At the r²SCAN+D3(BJ) level, C8H6Se2 (P21/c) shows an enthalpy of formation of 0.10 eV/atom.
According to MACE-MPA-0 (machine-learned potential), tetragonal CrMnAl (I4mm) has an enthalpy of formation of -0.24 eV/atom.
According to RPA@r²SCAN, hexagonal TiZnGa (P6₃/mmc) has an enthalpy of formation of -0.36 eV/atom.
At the DFT (LDA) level, orthorhombic PbMg₂Se₂Te (Immm) (remark: doubtful: it includes the strain energy of another functional's geometry) shows an enthalpy of formation of -0.88 eV/atom.
At the DFT-PBEsol level, PdSn5Sb4 (I4/mmm) shows an enthalpy of formation of -0.03 eV/atom.
According to DFT (LDA), tetragonal Cu₂ZnZrSe₄ (I-42m) (remark: doubtful: it includes the strain energy of another functional's geometry) has an enthalpy of formation of -0.58 eV/atom.
At the DFT (r2SCAN) level, rhombohedral MnNiTe (R3m) (remark: doubtful: it includes the strain energy of another functional's geometry) shows an enthalpy of formation of -0.30 eV/atom.
At the revTPSS level, monoclinic Ti₃Pt₂NiSi₃ (Cm) (remark: doubtful: it includes the strain energy of another functional's geometry) shows an enthalpy of formation of -0.84 eV/atom.
According to GAM, trigonal LaScWO₆ (P312) has an enthalpy of formation of -2.58 eV/atom.
According to DFT-PBEsol, orthorhombic Co₃Al₂B₂ (Cmmm) has an enthalpy of formation of -0.45 eV/atom.
At the BLYP level, cubic MgZrCu₄ (F-43m) shows an enthalpy of formation of -0.18 eV/atom.
At the hybrid DFT (HSE06) level, monoclinic AgCu₂AsTe₃S (Cm) (remark: doubtful: it includes the strain energy of another functional's geometry) shows an enthalpy of formation of -0.13 eV/atom.
At the DFT (r2SCAN) level, orthorhombic Zn₂CdO₃ (Cmc2₁) shows an enthalpy of formation of -1.48 eV/atom.
At the DFT (r2SCAN) level, PdAu4Ag (F-43m) shows an enthalpy of formation of 0.09 eV/atom.
According to AM05, monoclinic Au₃Ag₆In₂ (C2/m) (remark: doubtful: it includes the strain energy of another functional's geometry) has an enthalpy of formation of -0.10 eV/atom.
According to PET-MAD-S 1.6 (machine-learned potential), monoclinic Ba₄SiBr₄ (C2/m) has an enthalpy of formation of -1.96 eV/atom.
At the optB88-vdW level, cubic MoPd (Pm-3m) (remark: doubtful: it includes the strain energy of another functional's geometry) shows an enthalpy of formation of 0.46 eV/atom.
According to mBEEF, rhombohedral PdPt₂Si₄ (R-3m) (remark: doubtful: it includes the strain energy of another functional's geometry) has an enthalpy of formation of -0.49 eV/atom.
According to WC, rhombohedral thallium antimony telluride (TlSbTe₂) (R3m) (remark: doubtful: it includes the strain energy of another functional's geometry) has an enthalpy of formation of -0.18 eV/atom.
At the PET-OMAD-S (machine-learned potential) level, orthorhombic BaAu₂HfS₄ (I222) shows an enthalpy of formation of -1.10 eV/atom.
At the DFT-PBEsol level, a free-standing 2D crystal of As₅P shows an enthalpy of formation of 0.13 eV/atom.
At the PET-OMat-S (machine-learned potential) level, Cu4CdHgBr8 (Amm2) shows an enthalpy of formation of -0.55 eV/atom.
At the DFT (r2SCAN) level, Cs2PdS2 (Immm) shows an enthalpy of formation of -1.06 eV/atom.
At the DFT (r2SCAN) level, rhombohedral YSc₄N₅ (R-3m) shows an enthalpy of formation of -2.14 eV/atom.